First-principles data

We ran DFT-r2SCAN on Ca2FeIn2O6 [C2/m] and found that its net magnetic moment is 0.00 μB per atom. We ran DFT-r2SCAN on FeCo2Ni3 [P4mm] and found that its net magnetic moment is 1.42 μB per atom. We ran PBE+U on Eu2Pt6NiIn16 [Cmmm] and found that its net magnetic moment is 0.57 μB per atom. We ran SCAN on Sb2MnFeO6 [R3] (remark: not the ground state) and found that its net magnetic moment is 0.79 μB per atom. When CrS2 [P-3m1] (+1.2% uniaxial strain along [1-100]) is calculated with DFT (LDA), the net magnetic moment is 0.69 μB per atom. When V2WMoTe8 [P-6m2] is calculated with DFT (LDA), the net magnetic moment is 0.12 μB per atom. When Na8Ag6Ni2O9 [P-3] is calculated with DFT-r2SCAN, the net magnetic moment is 0.16 μB per atom. When ZrCrMnOs [I-4m2] is calculated with DFT-PBE, the net magnetic moment is 0.00 μB per atom.